{"compound": "CaPt2AlSn", "space_group": "P4/nmm", "system": "+2% uniaxial strain along [110]", "method": "vdW-DF3-opt2", "calculated band gap Eg [eV]": 0.00}
{"compound": "trigonal CaB2O3F2", "space_group": "P31m", "method": "DFT (PBEsol)", "ΔEf [eV per atom]": -2.99}
{"compound": "cubic Ba2IrPtSe6", "space_group": "Fm-3m", "system": "at 2 gigapascals", "method": "DFT (r2SCAN)", "density of states N(E) averaged over approximately EF ± 0.2 eV [states/eV per atom]": 1.079}
{"compound": "tetragonal CsNaTlPO4", "space_group": "I-4", "method": "DFT-LDA", "conduction-band effective mass [m_e]": 1.97}
{"compound": "La2NiLiGe4", "space_group": "Amm2", "method": "mBEEF", "calculated band gap Eg [eV]": 0.00}
{"compound": "FeCo3", "space_group": "Pmmn", "method": "PET-OMat-S (machine-learned potential)", "ΔEf [eV per atom]": 0.02}
{"compound": "rhombohedral Ca4ZnPb2", "space_group": "R-3m", "system": "at the lattice parameters of Ca4HgPb2", "method": "DFT (PBEsol)", "C44 [GPa]": 22.01, "polycrystalline Poisson's ratio ν (Hill average)": 0.204, "aggregate compressional wave velocity VP [km/s]": 3.532, "polycrystalline shear wave velocity [km/s]": 2.155, "θD from the mean sound velocity [K]": 225.3}
{"compound": "rhombohedral Ni7Co", "space_group": "R-3m", "system": "at the lattice parameters of Fe7Co", "method": "DFT (r2SCAN)", "magnetic moment per atom [μB per atom]": 0.82}
{"compound": "triclinic Mo2O2ICl7", "space_group": "P1", "method": "TPSSh", "calculated min. direct gap [eV]": 1.190}
{"compound": "monoclinic C2H3InClN", "space_group": "P21/m", "system": "at 0.5 gigapascals", "method": "optB86b-vdW", "calculated min. direct gap [eV]": 0.408}
{"compound": "C14 Laves phase TaCo2", "system": "biaxially strained by +0.5% in the (0001) plane", "experimental value": "unstrained TaCo2 (α, MgZn2 type, P63/mmc): a = 4.797, c = 7.827 Å (X-ray diffraction), density 12.73 g/cm³ (X-ray density, X-ray diffraction)", "method": "DFT (r2SCAN)", "lattice constant a [Å]": 4.735, "length of lattice vector c [Å]": 7.678, "ρ_calc [g/cm³]": 13.31, "average distance from each atom to its closest neighbor [Å]": 2.490, "minimum distance from Co to its nearest neighbors [Å]": 2.357, "maximum first-shell bond length around cobalt [Å]": 2.377}
{"compound": "trigonal CoCu", "space_group": "P3m1", "system": "at 2 gigapascals", "method": "DFT (PBEsol)", "density of states N(E) averaged over approximately EF ± 0.2 eV [states/eV per atom]": 0.639, "avg. Fermi velocity vF [10⁵ m/s]": 4.093, "spin polarisation near the Fermi level [%]": -48.65, "largest on-site spin moment [μB]": 1.546}